Crystal & System & Functional & Remark & Result \\
\hline
clean (0001) surface of ruthenium & reaction [C5H14NSi]* + Ru(EtCp)2 → EtCp* + [C5H14NSi]Ru(EtCp)* (Ru(EtCp)2 = bis(ethylcyclopentadienyl)ruthenium) at a full inhibitor layer of (dimethylamino)trimethylsilane (bound by SiMe3(NMe2) → SiC5H14N* + ½ H2; 1.9 per nm²), 1.57 nm² periodic slab, gas held at 10 Pa & transition-state theory on r2SCAN+rVV10 & not checked against measurements; from a constrained structure, not a true saddle; the final products' energy is unknown; with estimated vibrations & log10(net TOF / s⁻¹) at 150 °C, without competing reactions -52.3; log10(net TOF / s⁻¹) at 250 °C, without competing reactions -42.7; log10(net TOF / s⁻¹) at 350 °C, without competing reactions -36.0 \\
β-Si₃N₄(0001) with 6.0 Si-H/nm² and 6.0 NH/nm² & reaction Si-H* + SiMe3(NMe2) → Si-NMe2* + SiHMe3 (SiMe3(NMe2) = (dimethylamino)trimethylsilane), 1.50 nm² periodic slab, gas held at 10 Pa & transition-state theory on optB88-vdW//r2SCAN+rVV10 & r2SCAN+rVV10 missed its lab check on sticking probabilities; with estimated vibrations & log10(net TOF / s⁻¹) at 150 °C, without competing reactions -22.4; log10(net TOF / s⁻¹) at 250 °C, without competing reactions -18.8; log10(net TOF / s⁻¹) at 350 °C, without competing reactions -16.3; log10(net TOF / s⁻¹) at 450 °C, without competing reactions -14.4 \\
a-SiO₂ slab with 4.1 surface OH per nm² & reaction C2H2N3* + H2O → triazole + OH* at a full inhibitor layer of 1,2,4-triazole (bound by triazole + OH* → C2H2N3* + H2O; 3.4 per nm²), 1.45 nm² periodic slab, gas held at 10 Pa & transition-state theory on optB88-vdW//r2SCAN+rVV10 & r2SCAN+rVV10 missed its lab check on layers' densities and losses; one patch of a glass that a learned potential made; the loss may only thin the layer; the slab has a lower form & log10(net TOF / s⁻¹) at 150 °C, without competing reactions 4.3; log10(net TOF / s⁻¹) at 250 °C, without competing reactions 3.7; log10(net TOF / s⁻¹) at 350 °C, without competing reactions 3.2; log10(net TOF / s⁻¹) at 450 °C, without competing reactions 2.9 \\
a-HfO₂ slab with 6.7 surface OH per nm² & reaction O-[C5H13O2Si]* + Hf(NMe2)4 → O-Hf(NMe2)3* + [C5H13O2Si]NMe2* (Hf(NMe2)4 = tetrakis(dimethylamido)hafnium) at a full inhibitor layer of trimethoxy(propyl)silane (bound by Si(nPr)(OMe)3 + H* → SiC5H13O2* + CH4O; 2.5 per nm²), less one molecule per cell,, 1.19 nm² periodic slab, gas held at 10 Pa & transition-state theory on ωB97M-V//r2SCAN+rVV10 & not checked against measurements; a by-product's leaving isn't counted; from a constrained structure, not a true saddle; one patch of a glass that a learned potential made; other bonds change too; the product can fall back, so it assumes a further step that takes 1 s; the true top may be higher; with estimated vibrations & log10(net TOF / s⁻¹) at 150 °C, without competing reactions -18.1; log10(net TOF / s⁻¹) at 250 °C, without competing reactions -18.6; log10(net TOF / s⁻¹) at 350 °C, without competing reactions -18.9 \\